First-principles data

[SevenNet-0 (machine-learned potential)] hexagonal PbSnTi4 (P-6m2, hexagonal): bulk elastic modulus = 105 GPa
[r2SCAN+D3(BJ)] C4H6S4 (P21/c): bulk elastic modulus = 12 GPa
[PBEsol] IrAlO4 (Pmmm), Pmmm order with 50% unlike pairs: bulk elastic modulus = 248 GPa
[PBEsol] orthorhombic GeNb (Immm, orthorhombic): bulk elastic modulus = 158 GPa
[r²SCAN] cubic CoRhTaZn (F-43m, cubic) (remark: doubtful: the cell is unstable against strain in DFT): bulk elastic modulus = 208 GPa
[EAM (force field)] Fe2PdNi6 (C2/m): bulk elastic modulus = 155 GPa
[PET-OMat-S (machine-learned potential)] rhombohedral Ag2GaLa4Mg (R-3m, rhombohedral): bulk elastic modulus = 45 GPa
[GFN1-xTB (tight binding)] tetragonal MnNb8 (I4/mmm, tetragonal): bulk elastic modulus = 96 GPa
[PBEsol] hexagonal BFe6Si2 (P-62m, hexagonal): bulk elastic modulus = 217 GPa
[PET-OMAD-S (machine-learned potential)] Na4Al4As3P (P1): bulk elastic modulus = 36 GPa
[PET-MAD-S 1.6 (machine-learned potential)] cubic Br6NbRb2 (Fm-3m, cubic): bulk elastic modulus = 14 GPa
[PET-OMAD-S (machine-learned potential)] rhombohedral La4Sn3 (R-3, rhombohedral), using the La4Zn3 cell parameters: bulk elastic modulus = 99 GPa
[MACE-MPA-0 (machine-learned potential)] orthorhombic Ta3Ti2W3 (Immm, orthorhombic): bulk elastic modulus = 200 GPa
[PET-OMat-S (machine-learned potential)] orthorhombic Ce2CuMnSi4 (Amm2, orthorhombic): bulk elastic modulus = 98 GPa
[r²SCAN] tetragonal Mg2SnTe4 (I-42m, tetragonal): bulk elastic modulus = 22 GPa
[PBEsol] rhombohedral Ni2O6TaY (R3, rhombohedral): bulk elastic modulus = 164 GPa
[PBEsol] YbHOSe (P21/m): bulk elastic modulus = 73 GPa
[r²SCAN] tetragonal Cd3Hg2S3Te2 (I-4m2, tetragonal): bulk elastic modulus = 51 GPa
[r²SCAN] orthorhombic AlB4Mn2W (Pmmm, orthorhombic): bulk elastic modulus = 232 GPa
[optB88-vdW] simple cubic P: bulk elastic modulus = 106 GPa; vs experimental value: bulk modulus 95 GPa (simple cubic, powder, high-pressure phase, extrapolated to zero pressure, diamond anvil XRD)
[PET-MAD-S 1.6 (machine-learned potential)] tetragonal Al8Cd (I4/mmm, tetragonal): bulk elastic modulus = 82 GPa
[PET-OMAD-S (machine-learned potential)] In7P2AsSb4 (R3m): bulk elastic modulus = 47 GPa
[r²SCAN] Sr2Ni3ZnGe4 (P-4m2): bulk elastic modulus = 90 GPa
[PET-OMat-S (machine-learned potential)] rhombohedral AuCd2Zn3 (R-3m, rhombohedral): bulk elastic modulus = 73 GPa